SrNi3Pd4O12 (space group Im-3)
functional: r²SCAN+U
interband ε2 at 3 eV: 11
interband ε2 at 5 eV: 5.1